Simulation summary

compound & symmetry & case & theory & remark & bulk modulus B$_{0}$ [GPa] & measured \\
\hline
tetragonal Fe3 Mn3 Pt2 & P$\bar{4}$m2 & - & PET-OMat-S (machine-learned potential) & not the ground state & 111 & - \\
hexagonal Se2 W1 & P6$_{3}$/mmc & with the lattice vectors of WS$_{2}$ & rVV10 & - & 114 & unstrained Se2 W1 (P63/mmc): bulk modulus = 72 GPa \\
monoclinic Cd1 Mg2 O4 Zn1 & Pm & - & DFT-r2SCAN & - & 123 & - \\
orthorhombic Au & Cmcm & - & EAM (force field) & doubtful & 169 & Au (Fm-3m): bulk modulus = 167 GPa \\